DFT results

RPA@PBEsol gives Ir₂VAl (space group Fm-3m, no. 225) (remark: doubtful: it includes the strain energy of another functional's geometry) a formation enthalpy of -0.62 eV atom⁻¹.
vdW-DF-C09 predicts that Mn₂Ir₅Rh₅ (space group Pmmm, no. 47) has a magnetic moment per atom of 0.32 μB per atom.
HSE06+D3 gives Bi4SeSTe4 (space group Pm) a unit cell dimension a of 7.390 Å, a b lattice parameter of 4.277 Å, a unit-cell parameter c of 10.51 Å, a calculated density of 7.455 g/cm3 and an average nearest-neighbor distance of 2.920 Å.
vdW-DF2 predicts that Cs₂LiVI₆ (space group P-3m1, no. 164) has an average volume per atom of 41.9 Å³ per atom.